scheelite-type SrMoO4, Ti(Mo), 1 in 4 / HSE06 hybrid DFT (remark: doubtful: it includes the strain energy of another functional's geometry) / substitutional energy: 2.13 eV
InAl8(100) surface (I4/mmm, No. 139), 4.4 Å film / r2SCAN meta-GGA (remark: doubtful: it includes the strain energy of another functional's geometry) / surface energy per unit area: 1.02 J m⁻²
Cu2SiSSe2 (Cmc21), (100) surface, 11.4 Å film / MS-PBEl (remark: doubtful: it includes the strain energy of another functional's geometry) / surface energy per unit area: 0.01 J m⁻²
Na2TiTeO6 (R-3), (11-20) surface, 5.4 Å film / HSE06 hybrid DFT / ⟨dNN⟩: 1.911 angstrom / distance between the top and bottom atomic planes of the slab: 4.733 angstrom / shortest interatomic contact: 1.673 angstrom
Pt2Co3Cu3 (C222, No. 21) / rev-vdW-DF2 / net magnetic moment μ: 0.71 μ_B/atom
Ti2RuAu(110) surface (P4/mmm, No. 123), 8.6 Å film / PET-OMat-S (machine-learned potential) / surface energy per unit area: 1.62 J m⁻²
RhPS (P213, No. 198) / WC (remark: doubtful: it includes the strain energy of another functional's geometry) / enthalpy of formation: -0.82 eV atom⁻¹
Cd2Zn3Se5 (I-4m2) / HSE06 hybrid DFT / theoretical largest eigenvalue gap in the neighborhood of the Fermi level: 1.895 eV / theoretical highest occupied to lowest unoccupied eigenvalue gap: 1.895 eV
FrVTe2 (C2/c), (001) surface, 11.3 Å film / r2SCAN+D3(BJ)-ATM / theoretical bandgap energy: 0.00 eV
HMnOCl (Cmc21), neutral Mn vacancy, 32-atom cell / HISS / theoretical largest eigenvalue gap in the neighborhood of the Fermi level: 1.980 eV / theoretical highest occupied to lowest unoccupied eigenvalue gap: 1.966 eV / total spin magnetic moment of the cell: 5 μ_B / largest atomic spin magnetic moment: 4.475 μ_B
Sc2PTe2 (R-3m, No. 166) / r2SCAN+D3(BJ) / enthalpy of formation: -1.32 eV atom⁻¹
GaAl5N6 (P3m1), neutral N vacancy (site 2 of 6), 48-atom cell / DFT-LDA (remark: doubtful) / total spin magnetic moment of the cell: 0.134 μ_B / largest atomic spin magnetic moment: 0.038 μ_B